First-principles data

The reaction O-[C3H9Si]* + Hf(NMe2)4 → O-Hf(NMe2)3* + [C3H9Si]NMe2 (Hf(NMe2)4 = tetrakis(dimethylamido)hafnium) at a full inhibitor layer of chlorotrimethylsilane (bound by SiMe3Cl + H* → SiC3H9* + HCl; 2.5 per nm²), less one molecule per cell, on amorphous HfO2 with 6.7 OH per nm² (1.19 nm² cell, gas at 10 Pa) was studied in transition-state theory on r2SCAN+rVV10 (remark: not checked against measurements; from a constrained structure, not a true saddle; one patch of a glass that a learned potential made; other bonds change too; with estimated vibrations), where its log₁₀ of the net reaction rate per surface site (s⁻¹) at 150 °C, side reactions ignored equals -7.3, its log₁₀ of the net reaction rate per surface site (s⁻¹) at 250 °C, side reactions ignored equals -7.4 and its log₁₀ of the net reaction rate per surface site (s⁻¹) at 350 °C, side reactions ignored equals -7.4.

The reaction MoCl5 → MoCl4* + Cl* at a full inhibitor layer of CF3COOH (bound by CF3COOH → C2OF3* + O* + ½ H2; 3.4 per nm²) on clean W(110) (A = 1.48 nm², P = 10 Pa) was studied in transition-state theory on r2SCAN+rVV10 (remark: not checked against measurements; from a constrained structure, not a true saddle; the product can fall back, so it assumes a further step that takes 1 s; with estimated vibrations), where its log₁₀ of the net reaction rate per surface site (s⁻¹) at 250 °C, side reactions ignored equals -1.2, its log₁₀ of the net reaction rate per surface site (s⁻¹) at 400 °C, side reactions ignored equals -4.0 and its log₁₀ of the net reaction rate per surface site (s⁻¹) at 550 °C, side reactions ignored equals -5.8.

The reaction [C4H11N]* + HfCl4 → [C4H11N]·HfCl4* at a full inhibitor layer of butylamine (bound by BuNH2 → C4H11N*; 1.7 per nm²) on a-Si₃N₄ with 4.3 NH₂/nm² and 4.3 NH/nm² (A = 1.16 nm², P = 10 Pa) was studied in transition-state theory on optB88-vdW//r2SCAN+rVV10 (remark: not checked against measurements; an unconfirmed saddle; its edge-sharing tetrahedra may be unusually reactive; one patch of a glass that a learned potential made; the product can fall back, so it assumes a further step that takes 1 s; the reference layer relaxed to a lower form; the separated products may be too high; the slab has a lower form; with estimated vibrations), where its log₁₀ of the net reaction rate per surface site (s⁻¹) at 150 °C, side reactions ignored equals -8.8, its log₁₀ of the net reaction rate per surface site (s⁻¹) at 250 °C, side reactions ignored equals -7.2 and its log₁₀ of the net reaction rate per surface site (s⁻¹) at 350 °C, side reactions ignored equals -6.0.

The reaction OctPO3H2 → C8H18O3P* + H* (by O-H scission; OctPO3H2 = octylphosphonic acid) on clean Ru(0001) (A = 1.57 nm², P = 10 Pa) was studied in transition-state theory on rev-vdW-DF2//r2SCAN+rVV10 (remark: this method missed its lab check on sticking probabilities; crowded by its periodic images), where its log₁₀ of the net reaction rate per surface site (s⁻¹) at 150 °C, side reactions ignored equals 4.3, its log₁₀ of the net reaction rate per surface site (s⁻¹) at 250 °C, side reactions ignored equals 4.2, its log₁₀ of the net reaction rate per surface site (s⁻¹) at 350 °C, side reactions ignored equals 4.2 and its log₁₀ of the net reaction rate per surface site (s⁻¹) at 450 °C, side reactions ignored equals 4.1.